With r²SCAN, we obtain for an O atom (bonded to 1 In and 2 Ga; 3.07 Å from the defect) at interstitial H (charge -1; as H on metal; nearest metals Zn at 1.7 Å, In at 2.2 Å, In at 2.2 Å, Ga at 2.9 Å and In at 3.3 Å) in a-InGaZnO4 at a low density of 4.75 g/cm³ (remark: such values missed their lab check; a learned potential made the glass; usually not the lowest form at this charge; includes a lasting rearrangement of the glass) a ¹⁷O quadrupolar coupling constant C_Q of 6.06 MHz and a quadrupole asymmetry parameter η of 0.59.